DFT results

| formula | system | functional | shift of the vacuum level from the unmodified surface (against the potential deep in the slab) [eV] |
|---|---|---|---|
| β-Si3N4(0001) surface with NH2 and NH densities of 6.0 and 6.0 per nm², after 5.3 HF per nm² were adsorbed | cell area 1.50 nm² | HSE06//r2SCAN+rVV10 | 0.50 |